Mg2HfSnN4 (space group I-4) | r2SCAN+rVV10 | net magnetization: 0.00 Bohr magnetons per atom
GeLiTe₂ (space group P1̄) | r2SCAN+rVV10 | net magnetization: 0.00 Bohr magnetons per atom
Cr₂Mn (space group P3̄m1) | r2SCAN+rVV10 | highest magnetic moment on any atom: 3.49 μ_B | μ_0M_s: 0.00 T | magnitude of the spin polarization at the Fermi level: 0.00 % | FM stabilisation energy against the most favourable competing order: -242 meV per magnetic atom
ScMoN2 (space group C2/m) | DFT-r2SCAN | heat of formation: -1.29 eV per atom
F₄PtTi (space group P1̄) | r2SCAN+U | atomic volume: 12.9 Å³/atom
B₂CoO₆Y (space group Pbcn), spin-paired calculation | r2SCAN+U | heat of formation: -2.58 eV per atom
Hf₃Te₅ (space group P1̄) | r2SCAN+rVV10 | heat of formation: -0.95 eV per atom
F₁₈Fe₄Mn₃ (space group I4̄3m) | r2SCAN+U+rVV10 | calculated E_gap: 2.83 eV
BiO₄Ru (space group P2/c) | DFT-r2SCAN (remark: not an altermagnet) | maximum spin polarization of the current over all directions: 0.00 % | maximum altermagnetic spin splitting: 0.00 eV | mean altermagnetic spin-splitting energy ⟨ΔE⟩: 0.000 eV
Ge₃S₅ (space group P2₁/c) | r2SCAN+rVV10 | theoretical density: 3.27 g/cc | decomposition energy (negative if stable): 0 meV atom⁻¹ | cohesive energy per atom: 3.82 eV per atom
Zn2SiO4 (space group I-42d) | evGW0 from r2SCAN | minimum direct band gap (evGW0): 6.18 eV; vs observed: Zn2SiO4 (willemite, R-3): band gap = 5.4 eV
Fr2Nd2MgCdPo6 (space group Amm2) | r2SCANh | heat of formation: -1.25 eV per atom
FeMoO4 (space group P-421m) | r2SCAN+U | atomic volume: 10.9 Å³/atom
CeHgO₃Rb (space group Imm2) | DFT-r2SCAN (remark: the magnetic order is undecided) | net magnetization: 0.00 Bohr magnetons per atom
AlBO3 (space group C2/c), (20-1) surface | DFT-r2SCAN | surface energy: 1.24 J m⁻²
GeMn₂V (space group Fm3̄m), double counting: fixed, bands: r2scan, kelvin: 600 | r2SCAN+DMFT at 600 K with a fixed double counting | magnetic-ion contribution to the states at the poorer edge of the DMFT gap (0 if there is no gap or a wide band sets it): 0.00 %
ScZn₂(112̄3) surface (space group P6₃/mmc) | DFT-r2SCAN | surface energy: 1.50 J m⁻²
CaFeO₄Ru (space group P2₁/m) | r2SCAN+U | calculated smallest direct band-gap energy E_g,dir: 0.21 eV
Ca3(BO3)2 (space group R-3c) | DFT-HSE06 | calculated E_gap: 6.75 eV
KLi6Ni2N3 (space group P-3m1) | DFT-r2SCAN | heat of formation: -0.33 eV per atom
Co₃F₄O₂ (space group P2₁) | DFT-HSE06 | calculated smallest direct band-gap energy E_g,dir: 2.21 eV
AsCuFeI (space group R3̄m) | r2SCAN+rVV10 | theoretical density: 5.87 g/cc | decomposition energy (negative if stable): 162 meV atom⁻¹ | cohesive energy per atom: 3.42 eV per atom
AsB₅N₄ (space group P3̄m1) | r2SCAN+rVV10 | theoretical density: 2.94 g/cc | decomposition energy (negative if stable): 353 meV atom⁻¹ | cohesive energy per atom: 6.17 eV per atom | DOS(E_F): 0.11 per eV per atom
Ba₇Cu₃Nb₄O₂₁ (space group R3) | DFT-r2SCAN | heat of formation: -2.68 eV per atom
Ba3LaWAs5 (space group P-1) | DFT-r2SCAN | heat of formation: -1.16 eV per atom
Nb₈Si (space group C2/m) | DFT-r2SCAN | heat of formation: -0.21 eV per atom
S₅Ta₂ (space group Pm) | r2SCAN+rVV10 | heat of formation: -1.05 eV per atom
SeSiTe (space group P2₁/c) | r2SCAN+rVV10 | heat of formation: -0.28 eV per atom
Sc2ZrTaN5 (space group C2/m) | DFT-r2SCAN | net magnetization: 0.00 Bohr magnetons per atom
AlF₄GaH₂O₂ (space group Imma) | G0W0 from r2SCAN | G0W0-corrected r2SCAN minimum direct band gap: 9.54 eV | difference between the direct and fundamental band gaps (G0W0 from r2SCAN): 0.00 eV
Co₃SiY (space group P4/nmm) | DFT-r2SCAN | atomic volume: 15.1 Å³/atom
Mo₃Te₅ (space group R3̄m) | r2SCAN+rVV10 (remark: the magnetic order is undecided) | highest magnetic moment on any atom: 0.27 μ_B | μ_0M_s: 0.01 T | magnitude of the spin polarization at the Fermi level: 85 % | FM stabilisation energy against the most favourable competing order: 1 meV per magnetic atom